DFT results

Crystal & Symmetry & Theory & Remark & Total energy with respect to the P63/mmc structure (form 1) [meV/atom] \\
\hline
NbN & P63mc & LDA & doubtful: it includes the strain energy of another functional's geometry & 291.5 \\